Q: What does GFN1-xTB (tight binding) give for Ge2Si (I-4m2) (+2% biaxial strain in the (001) plane, other dimensions held)?
A: The E_strained − E_unstrained is 9.164 meV atom⁻¹ and the half-trace of the in-plane stress tensor (compression negative) is 2.950 GPa.

Q: What does MEAM (force field) give for B2 NiMn (Pm-3m) (+1.5% shear strain between [001] and [110])?
A: The E_strained − E_unstrained is 0.751 meV atom⁻¹ and the τ_shear is 1.373 GPa.

Task: estimate the PET-OMat-S (machine-learned potential) result for Pt6GeSi2 (P-62m) (+1% biaxial strain in the (0001) plane).
Answer: E_strained − E_unstrained 0.861 meV atom⁻¹ and half-trace of the in-plane stress tensor (compression negative) 0.876 GPa

Q: What does PET-OMAD-S (machine-learned potential) give for ScInO3 (R3c) (-3% biaxial strain in the (0001) plane)?
A: The E_strained − E_unstrained is 20.42 meV atom⁻¹ and the half-trace of the in-plane stress tensor (compression negative) is -9.411 GPa.

Task: estimate the PW91 result for ordered InP0.5As0.25Sb0.25 (P-4m2, tetragonal) (under biaxial strain of +0.75% in the (001) plane).
Answer: E_strained − E_unstrained 0.500 meV atom⁻¹ and half-trace of the in-plane stress tensor (compression negative) 0.533 GPa

Task: estimate the rigid-ion Morse (force field) result for ordered Ge0.5Si0.5O2 (C2, monoclinic) (ε_[001] = +3%, uniaxial) (remark: doubtful).
Answer: E_strained − E_unstrained 2.241 meV atom⁻¹ and uniaxial tensile stress (negative in compression) 1.453 GPa

Task: estimate the DFT-PBEsol result for α-tin(II) diphosphate (under biaxial strain of -0.5% in the (001) plane).
Answer: E_strained − E_unstrained 0.383 meV atom⁻¹ and half-trace of the in-plane stress tensor (compression negative) -0.427 GPa

Task: estimate the PET-OMat-S (machine-learned potential) result for Fe5B2P (I4/mcm, tetragonal) (under biaxial strain of +4.5% in the (001) plane, other dimensions fixed).
Answer: E_strained − E_unstrained 47.39 meV atom⁻¹ and half-trace of the in-plane stress tensor (compression negative) 16.05 GPa

Q: What does SevenNet-0+D3(BJ) (machine-learned potential) give for ordered CuIn0.5Ga0.5O2 (Pmma, orthorhombic) (ε_[001] = +3%, uniaxial)?
A: The E_strained − E_unstrained is 4.918 meV atom⁻¹ and the uniaxial tensile stress (negative in compression) is 4.211 GPa.

Q: What does PET-OMat-S (machine-learned potential) give for iron cobalt boride (FeCoB2) (P2_1/m, monoclinic) (under biaxial strain of -3% in the (100) plane)?
A: The E_strained − E_unstrained is 23.43 meV atom⁻¹ and the half-trace of the in-plane stress tensor (compression negative) is -16.30 GPa.

Task: estimate the MACE-MPA-0 (machine-learned potential) result for intermetallic TiCoCu2 (P4mm, tetragonal) (under biaxial strain of +1% in the (001) plane).
Answer: E_strained − E_unstrained 1.639 meV atom⁻¹ and half-trace of the in-plane stress tensor (compression negative) 2.084 GPa

Q: What does GFN1-xTB (tight binding) give for a sheet of W3S4Se2 (+3% uniaxial strain along a shortest lattice vector, other dimensions held)?
A: The E_strained − E_unstrained is 8.901 meV atom⁻¹ and the uniaxial stress (tension positive) is 3.021 N/m.

Q: What does PET-OMat-S (machine-learned potential) give for cobalt nickel silicide (CoNi3Si8) (Pmmm, orthorhombic) (+1.12% [001]/[100] shear strain)?
A: The E_strained − E_unstrained is 0.183 meV atom⁻¹ and the τ_shear is 0.343 GPa.

Task: estimate the MACE-MPA-0 (machine-learned potential) result for gallium aluminum antimonide (GaAl2Sb3) (Imm2, orthorhombic) (ε_[010] = +1.5%, uniaxial).
Answer: E_strained − E_unstrained 1.420 meV atom⁻¹ and uniaxial tensile stress (negative in compression) 1.011 GPa

Task: estimate the DFT-PBE result for ordered Sn0.5Ge0.5Sc2Te4 (C222, orthorhombic) (under biaxial strain of +3% in the (001) plane).
Answer: E_strained − E_unstrained 12.62 meV atom⁻¹ and half-trace of the in-plane stress tensor (compression negative) 2.162 GPa

Q: What does EAM (force field) give for Al3Ni2 (R-3m) (+3% biaxial strain in the (11-20) plane, other dimensions held)?
A: The E_strained − E_unstrained is 13.66 meV atom⁻¹ and the half-trace of the in-plane stress tensor (compression negative) is 4.811 GPa.

Q: What does SevenNet-0 (machine-learned potential) give for cobalt palladium silicide (CoPdSi2) (P2_1, monoclinic) (under biaxial strain of -1% in the (001) plane)?
A: The E_strained − E_unstrained is 1.400 meV atom⁻¹ and the half-trace of the in-plane stress tensor (compression negative) is -1.672 GPa.

Q: What does SevenNet-0+D3(BJ) (machine-learned potential) give for HfSn3O8 (C222) (-0.75% biaxial strain in the (001) plane)?
A: The E_strained − E_unstrained is 0.748 meV atom⁻¹ and the half-trace of the in-plane stress tensor (compression negative) is -1.146 GPa.

Q: What does PET-OMat-S (machine-learned potential) give for ordered Ta0.5Nb0.5Ru (P4/mmm, tetragonal) (under biaxial strain of -3.6% in the (001) plane)?
A: The E_strained − E_unstrained is 41.66 meV atom⁻¹ and the half-trace of the in-plane stress tensor (compression negative) is -11.75 GPa.

Q: What does PET-OMAD-S (machine-learned potential) give for an atomically thin sheet of WPCl (in-plane εxx = εyy = +2%)?
A: The E_strained − E_unstrained is 8.463 meV atom⁻¹ and the mean normal membrane stress (tension positive) is 2.325 N/m.

Q: What does SevenNet-0+D3(BJ) (machine-learned potential) give for NaLaTi2O6 (sodium lanthanum titanate) (Amm2, orthorhombic) (under biaxial strain of +1.2% in the (010) plane)?
A: The E_strained − E_unstrained is 3.151 meV atom⁻¹ and the half-trace of the in-plane stress tensor (compression negative) is 3.509 GPa.

Task: estimate the PET-MAD-S 1.6+D3(BJ) (machine-learned potential) result for ZrGe2SiO8 (Cmmm, orthorhombic) (under biaxial strain of +1.6% in the (001) plane).
Answer: E_strained − E_unstrained 5.934 meV atom⁻¹ and half-trace of the in-plane stress tensor (compression negative) 5.884 GPa

Q: What does DFT-PBE give for vanadium aluminum oxide (VAl3O6) (R3, rhombohedral) (under biaxial strain of -2% in the (0001) plane) (remark: doubtful)?
A: The E_strained − E_unstrained is 11.48 meV atom⁻¹.

Q: What does CHGNet 0.3.0 (machine-learned potential) give for Ti3C2Si (P6_3/mmc, hexagonal) (under biaxial strain of -1.5% in the (0001) plane)?
A: The E_strained − E_unstrained is 3.723 meV atom⁻¹ and the half-trace of the in-plane stress tensor (compression negative) is -3.452 GPa.

Q: What does PET-MAD-S 1.6 (machine-learned potential) give for AlB2N3 (P6_3mc, hexagonal) (under biaxial strain of +1% in the (0001) plane, other dimensions fixed)?
A: The E_strained − E_unstrained is 3.333 meV atom⁻¹ and the half-trace of the in-plane stress tensor (compression negative) is 7.050 GPa.

Q: What does MACE-MPA-0+D3(BJ) (machine-learned potential) give for an atomically thin sheet of tin cadmium selenide (SnCdSe2) (uniaxial Δa/a0 = +3% at fixed transverse dimensions, with a the shortest lattice vector)?
A: The E_strained − E_unstrained is 3.306 meV atom⁻¹ and the uniaxial stress (tension positive) is 0.603 N/m.

Task: estimate the DFT-r2SCAN result for MoSi2-type OsAl2 (under biaxial strain of -0.8% in the (001) plane).
Answer: E_strained − E_unstrained 2.242 meV atom⁻¹ and half-trace of the in-plane stress tensor (compression negative) -3.297 GPa

Q: What does EAM (force field) give for intermetallic FeCoNi2 (Pmma, orthorhombic) (under biaxial strain of +1.6% in the (001) plane, other dimensions fixed)?
A: The E_strained − E_unstrained is 6.406 meV atom⁻¹ and the half-trace of the in-plane stress tensor (compression negative) is 5.472 GPa.

Q: What does SevenNet-l3i5 (machine-learned potential) give for intermetallic AuCdSn2 (P-6m2, hexagonal) (ε_[11-20] = -1.2%, uniaxial)?
A: The E_strained − E_unstrained is 0.180 meV atom⁻¹ and the uniaxial tensile stress (negative in compression) is -0.189 GPa.

Task: estimate the PET-OMat-S (machine-learned potential) result for molybdenum iridium oxide (Mo3IrO8) (R-3, rhombohedral) (under biaxial strain of -0.8% in the (0001) plane).
Answer: E_strained − E_unstrained 1.808 meV atom⁻¹ and half-trace of the in-plane stress tensor (compression negative) -3.506 GPa

Task: estimate the SevenNet-0 (machine-learned potential) result for AlB3N4 (P-43m, cubic) (+4.5% uniaxial deformation along [111], cell otherwise fixed).
Answer: E_strained − E_unstrained 24.68 meV atom⁻¹ and uniaxial tensile stress (negative in compression) 23.73 GPa

Task: estimate the RPBE+D3 result for InBi (indium bismuthide) (Pmmn, orthorhombic) (under biaxial strain of -2% in the (001) plane) (remark: doubtful: it includes the strain energy of another functional's geometry).
Answer: E_strained − E_unstrained 19.30 meV atom⁻¹